Calculations on monoclinic Rb₅LiNiSi₂O₈ (space group C2/c) with r2SCAN+U yield a number of 4p electrons per rubidium atom in filled states of 6.0, a band center ε_4p − E_VBM of occupied Rb states of -10.19 eV, a number of 3d electrons per nickel atom in filled states of 8.5, a band center ε_3d − E_VBM of occupied Ni states of -1.17 eV, a number of 3p electrons per silicon atom in filled states of 0.9 and a band center ε_3p − E_VBM of occupied Si states of -4.02 eV. Calculations on triclinic EuBO₃ (europium(III) borate) (space group P1̄) with r2SCAN yield a number of 2p electrons per oxygen atom in filled states of 4.8 and a band center ε_2p − E_VBM of occupied O states of -2.97 eV. Calculations on Na3RuO5 (space group P3121) with r2SCAN yield a number of 4d electrons per ruthenium atom in filled states of 5.2, a band center ε_4d − E_VBM of occupied Ru states of -6.01 eV, a number of 2p electrons per oxygen atom in filled states of 4.9 and a band center ε_2p − E_VBM of occupied O states of -2.94 eV. Calculations on Rh2Pd2Pt3 (space group C2/m) with r2SCAN yield a number of 4d electrons per rhodium atom in filled states of 8.1, an occupied Rh 4d band center relative to the Fermi level of -2.72 eV, a number of 4d electrons per palladium atom in filled states of 9.2, an occupied Pd 4d band center relative to the Fermi level of -3.04 eV, a number of 5d electrons per platinum atom in filled states of 8.9 and an occupied Pt 5d band center relative to the Fermi level of -3.40 eV.